Calculated properties

Compound & Space group & Case & Method & Remark & Result \\
\hline
PbSnCl6 & Pmma & - & r2SCAN & doubtful & electronic density of states near the Fermi level (within about 0.4 eV) 0.583 states/eV per atom \\
hexagonal WSeTe & P6$_3$mc, no. 186 & - & rev-vdW-DF2 & - & atomic volume 22.9 A^3/atom \\
trigonal CdZnSSe & P3m1, no. 156 & - & Stillinger-Weber (force field) & - & C44 31.52 GPa; Poisson's ratio ν$_H$ in the Hill approximation 0.268; speed of sound (longitudinal, polycrystalline) 4.744 km s⁻¹; shear sound speed (polycrystalline) 2.672 km s⁻¹; Debye temperature (elastic) 307.6 K \\
orthorhombic Ca$_2$MnNiO$_5$ & Ima2, no. 46 & - & PBE+U & - & formation energy from the elements -2.36 eV atom⁻¹ \\
orthorhombic Ti$_3$Mo$_5$N$_8$ & Pmm2, no. 25 & +1.5% axial strain in the [001] direction & PBE & - & electronic density of states near the Fermi level (within about 0.4 eV) 0.336 states/eV per atom; strain energy 3.228 meV per atom; uniaxial stress (tension positive) 7.037 GPa \\
cubic TiRuTe & F-43m, no. 216 & - & r2SCAN & - & incompressibility 158 GPa \\
tetragonal VMoN$_2$ & P4/mmm, no. 123 & at 3 gigapascals & PBEsol & - & calculated bandgap 0.00 eV \\
Al2NbSbO8 & Cm & - & r2SCAN & - & softest optical mode frequency at q = 0 (negative if unstable) 120.7 cm⁻¹; average ε$_∞$ 3.663; directionally averaged long-wavelength refractive index 1.914 \\
tetragonal NbTi$_3$Al$_4$ & P4/mmm, no. 123 & - & PBEsol & - & formation energy from the elements -0.40 eV atom⁻¹ \\
2H-tungsten ditelluride & - & - & rev-vdW-DF2 & - & atomic volume 25.8 A^3/atom \\
rhombohedral YGaS$_3$ & R3c, no. 161 & at 0.5 gigapascals & PBEsol & - & Debye temperature (elastic) 292.7 K \\
orthorhombic Ti$_2$NbAl$_5$ & Pmm2, no. 25 & biaxial ε$_∥$ = -3%, (100) plane & LDA & - & electronic density of states near the Fermi level (within about 0.2 eV) 0.477 states/eV per atom \\
Ca3Ag3PAs2 & P-6 & +2.4% biaxial strain in the (0001) plane & r2SCAN+D3(BJ)-ATM & - & atomic volume 21.2 A^3/atom \\
monoclinic Pt$_4$GeSi$_3$ & Pm, no. 6 & - & PBEsol & - & cell length a 5.629 Å; b lattice parameter 3.623 Å; c lattice constant 5.972 Å; crystallographic density D$_x$ 12.78 g/cc; mean NN distance 2.429 Å; lattice angle β of the conventional cell 90.18 degrees \\
trigonal Ga$_3$AlN$_4$ & P3m1, no. 156 & -1.5% axial strain in the [0001] direction & GFN1-xTB (tight binding) & - & atomic volume 12.7 A^3/atom \\
Al4N3P & P3m1 & - & r2SCAN & doubtful: it includes the strain energy of another functional's geometry & formation energy from the elements -0.78 eV atom⁻¹ \\